[r²SCAN] Li3Ca9Nd3Mg34Zn9 (R3m, No. 160): energy of formation = -0.14 eV/atom
[HSE06] chopinite Mg3(PO4)2 (P21/c): net moment = 0.00 μB/atom
[r²SCAN] KSiON (Cmce, No. 64): density = 2.70 g/cm³, energy above competing phases = 156 meV/atom, cohesive energy = 5.01 eV/atom
[r²SCAN] La2Rh2In (P4/mbm, No. 127): net moment = 0.00 μB/atom
[r²SCAN] Ni9CdInSnN3 (Amm2, No. 38): calculated band gap = 0.00 eV
[r²SCAN] Cd6Zr7Tc(BO3)14(12-32) (R-3, No. 148), on: cation: adsorption energy of CO on a metal or metalloid ion = -2.12 eV, adsorption energy of H2O on a metal or metalloid ion = -0.60 eV, adsorption energy of CO on a metal or metalloid ion less that of H2O = -1.51 eV
[r²SCAN] FeSbO4 (P2/c), (011) surface: surface energy = 1.33 J/m2
[r²SCAN] Ru7IrB16(1 1 0) (Imm2, No. 44): surface energy = 1.96 J/m2